Calculated properties

Au2In (P63/mmc) was studied in r²SCAN, where its formation energy equals -0.12 eV/atom.
HfZr2NbO8 (I-42m) was studied in optB88-vdW (remark: doubtful: it includes the strain energy of another functional's geometry), where its formation energy equals -3.49 eV/atom.
Ag2I3 (R-3c) was studied in GGA-PBEsol, where its formation energy equals -0.30 eV/atom.
Within GGA-PBEsol, HfNb3Mo2C3 (P3m1) (remark: doubtful: it includes the strain energy of another functional's geometry) is found to have a formation energy of -0.45 eV/atom.
Within DFT-LDA, In3Ga3AsSb5 (Cm) (remark: doubtful: it includes the strain energy of another functional's geometry) is found to have a formation energy of -0.10 eV/atom.
When ZrTiO4 (Pbcn) is measured, the formation enthalpy is -2024.1 kJ/mol (298 K). ZrTiO4 (zirconium titanate) (C2/m) was studied in GGA-PBEsol, where its formation energy equals -3.26 eV/atom.
Within AM05, ZnCd3S4 (Cm) (P1 atomic arrangement with 46% mixed pairs) is found to have a formation energy of -0.63 eV/atom.
W3SnS4Se4 (Pmm2) was studied in PBE+D3(BJ), where its formation energy equals -0.47 eV/atom.
MgZrAgTl (F-43m) was studied in PET-OMat-S (machine-learned potential), where its formation energy equals -0.04 eV/atom.
Within GGA-PBEsol, Pt2Al9 (P21/c) is found to have a formation energy of -0.48 eV/atom.
SnTiMoS6 (Cm) was studied in LAK (remark: doubtful: it includes the strain energy of another functional's geometry), where its formation energy equals -0.81 eV/atom.
LaBiAl2O6 (I-42m) was studied in AM05 (remark: doubtful: it includes the strain energy of another functional's geometry), where its formation energy equals -2.71 eV/atom.